Crystal; Space group; Method; Remark; Mean electron mass [m_e]
cesium mercury bismuth fluoride CsHgBiF6; P312, #149; r²SCAN+SOC; -; 2.95
Mg2SiGeAs4; I-4; AM05; -; 0.09
Rb3AuI2; I4/mmm; r2SCAN; -; 0.61
Pb3HgSe2Te2; P3m1, #156; rev-vdW-DF2; -; 0.12
strontium calcium zinc chloride SrCaZn2Cl8; I-4, #82; LDA; -; 0.38
MgZn3Se2STe; Pm; r2SCAN; -; 0.18
rubidium silanide (RbSiH3); P21/m, #11; r²SCAN+SOC; -; 0.70
calcium cadmium oxide Ca3CdO4; Pm-3m, #221; LDA; -; 0.23
Cd6Se2TeS3; P1, #1; r2SCAN; -; 0.12
calcium beryllium selenide CaBeSe2; I-42d, #122; AK13; -; 1.29
Li2Be2PAs; P4mm; PBEsol; -; 0.31
MgCd4S2Se3; Imm2, #44; PBEsol; -; 0.11
Ca2Ga4Se7S; Pm, #6; r2SCAN; -; 0.39
KCuGaBO4; I-4, #82; HSE06; -; 0.39
potassium rubidium lithium iodide KRbLi2I4; Amm2, #38; LDA; -; 0.29
indium tin oxide In4SnO8; C2/m, #12; LDA; -; 0.19
CsRbLi2Mg2O4; Cm; PBEsol+D3; -; 0.38
MgTiRhGa intermetallic; F-43m, #216; LAK; -; 1.57
Rb2NbO3F; I4mm; vdW-DF3-opt1; doubtful; 0.43
lithium lead chloride Li2PbCl4; C2/m, #12; r2SCAN; -; 0.62
GaAl2BAs4; P3m1, #156; PBEsol; doubtful: the gap is so narrow that the bands may be inverted; 0.10
zinc cadmium aluminum iodide ZnCdAl2I8; P1, #1; rVV10; -; 0.50
BiAsTe2S; P2/m, #10; revTPSS; doubtful: the gap is so narrow that the bands may be inverted; 0.08
Cs2PdH2; I4/mmm; sX-LDA; -; 0.35
Ac4Se3SCl4; P-43m; EV93; -; 0.77
Sr4BiTe2Br; I4/mmm, #139; r²SCAN+D4; doubtful; 0.37
MgPb3Ga4O10; P1; r2SCAN; doubtful; 1.05
Mg3SeO2; Cmc21, #36; r2SCAN; -; 0.26
rubidium iridium selenide RbIrSe2; P-3m1, #164; rSCAN; -; 0.37
indium gallium phosphide In2GaP3; R3, #146; OFR2; -; 0.09
titanium platinum tin silicide Ti4Pt4Sn3Si; Pmm2, #25; r2SCAN; doubtful; 0.62
magnesium cadmium zinc sulfide MgCdZnS3; Imm2, #44; r2SCAN; -; 0.21